{"formula": "AlTi(010)", "sg": "Pmma", "case": "9.7 Å thick", "xc": "AM05", "remark": "doubtful: it includes the strain energy of another functional's geometry", "surface energy [J/m2]": 1.81}
{"formula": "Ga3FeSc4(110)", "sg": "P4/mmm", "case": "4.5 Å thick", "xc": "HSE", "work function [eV]": 3.44}
{"formula": "Al2CrNb3C2", "sg": "P3m1", "xc": "GGA-PBEsol", "elastic constant C33 [GPa]": 304.2, "elastic constant C44 [GPa]": 147.7, "Poisson's ratio (Hill average)": 0.231, "longitudinal speed of sound in a polycrystal [km/s]": 7.450, "transverse speed of sound in a polycrystal [km/s]": 4.407, "elastic Debye temperature [K]": 610.9}
{"formula": "BiSnAg4", "sg": "F-43m", "case": "neutral Sn vacancy defect, relative to the pure elements, supercell of 24 atoms", "xc": "PET-MAD-S 1.6 (machine-learned potential)", "formation energy [eV]": 0.33}
{"formula": "PaP2", "sg": "P4/nmm", "case": "substitutional Y on the Pa site, 1 out of 8", "xc": "r²SCAN", "lattice constant a [Å]": 3.856, "lattice constant c [Å]": 7.984, "mean distance from the doped site to its 9 nearest neighbours [Å]": 2.965, "change in volume per atom [%]": 1.162}
{"formula": "RuTi3(010)", "sg": "Cmcm", "case": "13.3 Å thick", "xc": "r²SCAN+rVV10+SOC", "work function [eV]": 4.27}
{"formula": "Ir2O2F3", "sg": "C2/c", "xc": "SevenNet-0 (machine-learned potential)", "formation energy [eV/atom]": -1.11}
{"formula": "Cu3Pd", "sg": "P63/mmc", "xc": "r²SCAN+D3(BJ)", "density of states within about 0.2 eV of the Fermi level [states/eV per atom]": 0.326}